First-principles data

single-layer TiOCl2 with the NbOI2-type structure, in a form with the cell's two metals shifted opposite ways, on its own relaxed lattice by PBEsol (remark: not checked against measurements) => energy relative to the polar form 2.69 meV per 8-atom cell
single-layer TaOBr2 with the NbOI2-type structure, nonpolar reference, at the polar phase's lattice by LDA (remark: not checked against measurements; it has no polar well) => energy relative to the polar form 0.0 meV per 8-atom cell
monolayer of NbOI2-type NbOClBr (Cl and Br on alternate bridges, with the metals paired across Cl), nonpolar reference, at the polar phase's lattice by r2SCAN (remark: not checked against measurements) => energy relative to the polar form 51.46 meV per 8-atom cell
single-layer TiOI2 with the NbOI2-type structure, in a form with the cell's two metals shifted opposite ways, on the polar form's lattice by PBEsol (remark: not checked against measurements; rough, as the gap is nearly or fully closed; the gap closes away from the polar form, so it's sensitive to the k-mesh) => energy relative to the polar form 5.53 meV per 8-atom cell
an NbOI2-type monolayer of NbOFCl (Cl and F on alternate bridges, with the metals paired across Cl), in a form with the cell's two metals shifted opposite ways, on its own relaxed lattice by PBEsol (remark: not checked against measurements) => energy relative to the polar form -15.14 meV per 8-atom cell
an NbOI2-type monolayer of NbOI2, at -2% strain along the halogen-bridged axis with the other axis held, in a form with no polar shift, on the polar form's lattice by r2SCAN+rVV10 (remark: not checked against measurements) => energy relative to the polar form 22.11 meV per 8-atom cell
monolayer of NbOI2-type TaOBrI (Br and I on alternate bridges, with the metals paired across Br), PE phase, fully optimized cell by r2SCAN+rVV10 (remark: not checked against measurements; it has no polar well) => energy relative to the polar form 0.0 meV per 8-atom cell